Simulation summary

| Compound | Space group | Method | Formation enthalpy [eV atom⁻¹] |
|---|---|---|---|
| MgRuCuZn | Pmmm | r²SCAN | -0.09 |
| BaSr₂Ca₁₀ | Fmmm | r²SCAN | 0.09 |
| Ti3V3Sb2 | Pmm2 | r²SCAN | -0.34 |
| Ba₂Pt₆GaSb | C2/m | r²SCAN | -0.76 |
| Tl₂Cu₂PuTe₄ | C2/m | r2SCAN+rVV10 | -0.55 |
| MgAg₅ | C2/m | r²SCAN | -0.08 |
| C4H6AuClN2 | P-1 | r2SCAN+rVV10 | -0.13 |
| ScAuAl | P6̄2m | r²SCAN | -0.82 |
| LaYGa₂Al₂ | P3̄m1 | r²SCAN | -0.67 |
| Sc₃Pd₂In₃ | P6̄2m | r²SCAN | -0.76 |
| C₁₂H₂₄HgI₂O₆ | C2/m | r2SCAN+rVV10 | -0.34 |
| NbNi2Ir | Cmcm | r²SCAN | -0.44 |
| KCdTiCl6 | C2/c | r2SCAN+U+rVV10 | -1.80 |
| AgScP2O7 | P21/c | r²SCAN | -2.52 |
| Sc₂NiIr₃Si₄ | P4̄m2 | r²SCAN | -0.95 |
| Y₅IrIn₄ | P4/mmm | r²SCAN | -0.67 |
| Y3ZnTe | C2/m | r2SCAN+rVV10 | -0.76 |
| V3Rh5Pd | P63/mcm | r²SCAN | -0.35 |
| Ba₆N₃Br₂Cl | P3̄m1 | r2SCAN+rVV10 | -1.55 |
| C₄H₁₀N₁₂O₂ | Cc | r2SCAN+rVV10 | -0.01 |
| Ca₂PtIn₈ | P4/mmm | r²SCAN | -0.47 |
| BiNiTe | Pmn2₁ | r²SCAN | -0.16 |
| RbAuSb | Imma | r2SCAN+rVV10 | -0.44 |
| Sr₂NiAg | Amm2 | r²SCAN | -0.06 |
| LaCe₂MoN₅ | I4/mcm | r²SCAN | -1.42 |
| Gd₃ReO₈ | P2₁/c | r²SCAN | -3.07 |
| CaAgSb₂ | P4/nmm | r2SCAN+rVV10 | -0.53 |
| Y2MgZr3N6 | C2/m | r²SCAN | -1.83 |
| RbK₂PdF₅ | P4/mbm | r²SCAN | -2.50 |
| CrPd₁₄In | P4/mmm | r²SCAN | -0.16 |
| NaLiGe2Cl6 | R3 | r2SCAN+rVV10 | -1.40 |
| RuGa₆ | Cmcm | r²SCAN | -0.11 |